| compound | case | theory | remark | result |
|---|---|---|---|---|
| a CuInP2S6-type monolayer of CuSbP2S6 | uniform polarization reversal at fixed lattice | PBEsol | not checked against measurements | energy barrier for polarization switching 143.19 meV per 10-atom cell |
| amorphous In-Ga-Zn-O (In:Ga:Zn = 10:1:1) | In atom (bonded to 5 O; to 7 O without the defect; 2.84 Å from the defect) at interstitial H (charge -1; as H on metal; nearest metals In at 1.9 Å, In at 2.1 Å, Ga at 2.3 Å, Ga at 2.6 Å and In at 2.8 Å) | r2SCAN | not checked against measurements; a learned potential made the glass; usually not the lowest form at this charge; without the cell's charged background, about 0.2 eV higher per unit of positive charge; with the core hole its sign may differ | initial-state In 1s core-level shift (CLS) from the mean In binding energy in the defect-free film 0.38 eV; In 1s BE shift (initial state only, same atom, defective minus pristine) 0.29 eV |
| alpha-GaN | (Be<sub>Ga</sub> + Be<sub>Ga</sub>) complex, most stable configuration of each charge state | DD-r2SCAN | the pair may not be bound; not checked against measurements | lowest eigenvalue of the elastic dipole tensor in charge state -2, with the Fermi level at the VBM (positive for lattice expansion) -18.4 eV; intermediate principal component of the defect elastic dipole in charge state -2, Fermi energy at the valence-band maximum, positive for a defect that expands the host -17.9 eV; highest principal component of the elastic dipole tensor, P<sub>max</sub> (charge state -2, Fermi level at the valence band maximum, positive for expansion of the host) -12.1 eV |
| gas-phase insertion transition state [SiH<sub>2</sub>I<sub>2</sub>···SiF<sub>2</sub>]‡ leading to SiHF<sub>2</sub>SiHI<sub>2</sub> | on the singlet potential energy surface | ωB97X-D3(BJ) | - | d(Si–H) of the breaking bond 1.70 Å; MBO(Si–H) for the breaking bond 0.48; Si–Si distance of the bond being formed 2.31 Å; Si-Si Mayer bond order (forming bond) 0.88; r(Si–H) for the bond being formed 1.79 Å; Mayer bond order of the developing silicon–hydrogen bond 0.45 |